[rev-vdW-DF2] the reaction RuO(Me-amd)* → RuO* + Me-amd* on Ru(0001), Me-amd: N,N'-dimethylacetamidinate: d_TS(Ru-N), breaking bond = 2.39 Å, imaginary frequency of the transition state (magnitude, rigid slab) = 123 cm-1, net Bader charge of the adsorbate at the transition state = -0.34 e, ZPE correction to E_a,fwd = 0.00 eV
[rev-vdW-DF2] reaction Ru(Me-amd)(CO)* → Ru(CO)* + Me-amd* on Ru/Si-terminated CsCl-type RuSi(110), Me-amd: N,N'-dimethylacetamidinate: d_TS(Ru-N), breaking bond = 3.05 Å, imaginary frequency of the transition state (magnitude, rigid slab) = 105 cm-1, net Bader charge of the adsorbate at the transition state = -1.13 e, ZPE correction to E_a,fwd = -0.01 eV